* Rb2LaBiTe4 (#10): r²SCAN+D4 lowest optical phonon frequency at Γ (imaginary shown as negative) 32.97 cm⁻¹, relative permittivity εr (electronic contribution, averaged over directions) 7.207, polarization-averaged long-wavelength refractive index 2.684
* In2Al2NP3 (#25), +3% strain applied along the [010] axis: rVV10 lowest optical phonon frequency at Γ (imaginary shown as negative) 68.67 cm⁻¹
* Nb2CSe2 (#166): rVV10 lowest optical phonon frequency at Γ (imaginary shown as negative) 102.8 cm⁻¹
* AgAlSiS4 (#82), biaxial ε∥ = +1%, (001) plane: r²SCAN lowest optical phonon frequency at Γ (imaginary shown as negative) 64.44 cm⁻¹, relative permittivity εr (electronic contribution, averaged over directions) 4.923, polarization-averaged long-wavelength refractive index 2.219, linear birefringence (e-ray index minus o-ray index) -0.027
* MgAl2Se4 (I-42m), -1.5% biaxial strain in the (001) plane: r²SCAN lowest optical phonon frequency at Γ (imaginary shown as negative) 91.81 cm⁻¹, relative permittivity εr (electronic contribution, averaged over directions) 4.963, polarization-averaged long-wavelength refractive index 2.228, linear birefringence (e-ray index minus o-ray index) -0.071
* Sn3Se4Te2 (#164): rev-vdW-DF2 lowest optical phonon frequency at Γ (imaginary shown as negative) 19.00 cm⁻¹
* TaNb2Au6Al3 (#65): PET-OMAD-S (machine-learned potential) lowest optical phonon frequency at Γ (imaginary shown as negative) 57.35 cm⁻¹
* ZnGePAs (#160), at 4 GPa: PET-OMat-S (machine-learned potential) lowest optical phonon frequency at Γ (imaginary shown as negative) 59.40 cm⁻¹
* Ba3SrO4 (#221): r²SCAN lowest optical phonon frequency at Γ (imaginary shown as negative) -78.52 cm⁻¹, relative permittivity εr (electronic contribution, averaged over directions) 3.800, polarization-averaged long-wavelength refractive index 1.949, linear birefringence (e-ray index minus o-ray index) 0.000
* aluminum arsenide, biaxial ε∥ = -2%, (111) plane: r²SCAN+D4 lowest optical phonon frequency at Γ (imaginary shown as negative) 370.6 cm⁻¹, relative permittivity εr (electronic contribution, averaged over directions) 8.094, polarization-averaged long-wavelength refractive index 2.845, linear birefringence (e-ray index minus o-ray index) 0.040; vs experiment: unstrained AlAs (F-43m): electronic permittivity 8.16 (300 K); unstrained AlAs (zincblende, F-43m): refractive index 3 (at 900 nm, approximate)
* zircon-type dysprosium vanadate: MACE-MPA-0 (machine-learned potential) lowest optical phonon frequency at Γ (imaginary shown as negative) 105.8 cm⁻¹
* HfZr2 (P6/mmm), -1.5% biaxial strain in the (0001) plane: GGA-PBEsol lowest optical phonon frequency at Γ (imaginary shown as negative) 80.32 cm⁻¹
* orthorhombic germanium monosulfide (#62), -1.6% strain applied along the [001] axis: LDA (remark: doubtful: it relaxed to a cell whose proportions differ from the given one's by over 8%) lowest optical phonon frequency at Γ (imaginary shown as negative) 51.66 cm⁻¹
* LiYOSe (#160): SevenNet-0+D3(BJ) (machine-learned potential) (remark: doubtful: it relaxed to a cell whose proportions differ from the given one's by over 8%) lowest optical phonon frequency at Γ (imaginary shown as negative) 115.0 cm⁻¹
* TiMoPd (#129): GGA-PBEsol lowest optical phonon frequency at Γ (imaginary shown as negative) 99.73 cm⁻¹
* Cu2HgSnS2Se2 (#5): GGA-PBEsol lowest optical phonon frequency at Γ (imaginary shown as negative) 40.27 cm⁻¹
* HP-bismuth(III) oxide (#159), biaxial ε∥ = -1.6%, (10-10) plane: GGA-PBEsol lowest optical phonon frequency at Γ (imaginary shown as negative) 40.26 cm⁻¹, relative permittivity εr (electronic contribution, averaged over directions) 8.011, polarization-averaged long-wavelength refractive index 2.830; vs experiment: unstrained Bi2O3 (P21/c): refractive index 2.45 (at 589 nm)
* Mo6B3C (Amm2): GGA-PBEsol lowest optical phonon frequency at Γ (imaginary shown as negative) 127.7 cm⁻¹
* γ-gallium selenide (#160), +1.6% strain applied along the [11-20] axis: LDA lowest optical phonon frequency at Γ (imaginary shown as negative) 56.14 cm⁻¹
* CsAgHfF6 (P312), +2.25% shear strain between [1-100] and [11-20]: HSE lowest optical phonon frequency at Γ (imaginary shown as negative) 33.87 cm⁻¹
* Cu3Sn4 (#12): HSE lowest optical phonon frequency at Γ (imaginary shown as negative) 62.88 cm⁻¹
* Ba2AgCuTe2F2 (P-4m2): r²SCAN+D3(BJ)-ATM lowest optical phonon frequency at Γ (imaginary shown as negative) 10.28 cm⁻¹, relative permittivity εr (electronic contribution, averaged over directions) 5.920, polarization-averaged long-wavelength refractive index 2.433
* hcp Ag (P63/mmc), +2% biaxial strain in the (11-20) plane, other dimensions held: LDA lowest optical phonon frequency at Γ (imaginary shown as negative) 59.62 cm⁻¹
* Zr4Ta4SiGe3 (#38): MACE-MPA-0 (machine-learned potential) lowest optical phonon frequency at Γ (imaginary shown as negative) -29.04 cm⁻¹